First-principles data

Calculations on CsSnS3 (P-1) with DFT (r2SCAN) yield a density of 3.56 g/cm³, an energy above competing phases of -12 meV/atom and a cohesive energy of 3.40 eV/atom. In the lab, it shows a density of 3.78 g/cm³ (triclinic, single crystal, calculated from X-ray cell). Calculations on a Sr3Al3N5(21-2) slab (P-1) with r2SCAN+rVV10 yield a surface energy of 1.4 J/m2. With DFT (r2SCAN), we obtain for TaWB (Ima2) a net magnetic moment of 0.0 μB/atom. With r2SCAN+rVV10, we obtain for PrNi2Bi2 (P4/nmm) (remark: 4f moments left out) a net magnetic moment of 0.0 μB/atom.